First-principles data

Within HSE06 (relaxed in HSE06), N_O in a-InGaZnO4 (cooling rate 270 K/ps) (O site originally coordinated by Ga (1.82 Å) and two In (2.13 and 2.18 Å)) (remark: a learned potential made the glass; not checked against measurements, and a related check on crystals missed; one site in one model) is found to have an O vacancy filling energy relative to ½N2 (q = +2 empty, q = -1 filled, EF at the CBM, negative if exothermic) of 0.50 eV.